{"compound": "AgCO3", "space_group": "C2/m", "method": "optB86b-vdW", "calculated density [g/cm3]": 4.42, "ΔE vs. competing phases [meV per atom]": 84}
{"compound": "Mn5H2F8", "space_group": "I41md", "system": "neutral H vacancy", "method": "r2SCAN+U", "total magnetic moment change ΔM upon vacancy formation [μ_B]": 1}
{"compound": "KCaAs", "space_group": "P-6m2", "method": "HSEsol", "calculated direct gap E_g^dir [eV]": 0.65, "calculated density [g/cm3]": 2.38}
{"compound": "Hf11Ge5O32", "space_group": "P-4", "method": "DFT (r2SCAN)", "calculated VBM–CBM gap [eV]": 4.86}
{"compound": "CdReF6", "space_group": "P4/m", "method": "DFT (r2SCAN)", "calculated density [g/cm3]": 4.95, "cohesive energy (E_coh) [eV/atom]": 4.03}
{"compound": "KPdI3", "space_group": "P2/m", "method": "r2SCAN+rVV10", "cell volume per atom [Å^3/atom]": 41.0}
{"compound": "BiCdO2Cl", "space_group": "P21/m", "method": "r2SCAN+rVV10", "ΔH_f [eV/atom]": -1.44}
{"compound": "SrVHO2", "space_group": "P4/mmm", "system": "double counting: following, kelvin: 600", "method": "PBEsol+DMFT at 600 K with no U on the anions, paramagnetic", "DMFT spectral gap in the paramagnetic state [eV]": 0.0, "m*/m_DFT from DMFT": 3.3, "Sommerfeld coefficient γ per formula unit from DMFT [mJ/(mol K²)]": 16.6, "largest long-lived local moment along one axis in paramagnetic DMFT [μ_B]": 1.3, "largest instantaneous local magnetic moment along one axis from DMFT [μ_B]": 2.09}
{"compound": "PrPt3Si", "space_group": "P4mm", "method": "DFT (PBE)", "cell volume per atom [Å^3/atom]": 18.8}
{"compound": "Hf2Zr2In", "space_group": "P21/m", "method": "DFT (r2SCAN)", "G [GPa]": 52, "Young's modulus [GPa]": 133}
{"compound": "Ba3Nb2Tc2O12", "space_group": "P4/mmm", "method": "DFT (r2SCAN)", "ΔH_f [eV/atom]": -2.72}
{"compound": "CsVMoCl6", "space_group": "P3m1", "method": "DFT (PBE)", "calculated density [g/cm3]": 2.81, "ΔE vs. competing phases [meV per atom]": 58, "cohesive energy (E_coh) [eV/atom]": 3.67}
{"compound": "thallium hafnium bromide (Tl2HfBr6)", "space_group": "P4/mnc", "method": "rev-vdW-DF2", "calculated VBM–CBM gap [eV]": 2.86}
{"compound": "uranium(V,VI) oxide (U3O8)", "space_group": "Cmmm", "method": "r2SCAN+U", "G [GPa]": 65, "Young's modulus [GPa]": 174, "expt.": "U3O8 (Amm2): Young's modulus = 172.2 GPa (293 K)"}
{"compound": "RbCrSb", "space_group": "P4/nmm", "method": "r2SCAN+rVV10", "ΔH_f [eV/atom]": -0.29}
{"compound": "NaNiF4", "space_group": "Immm", "method": "r2SCAN+U", "maximum magnetic moment on an individual atom [μ_B]": 0.88, "volume magnetization μ_0M [T]": 0.00, "min(E_non-FM) − E_FM [meV per magnetic atom]": -87}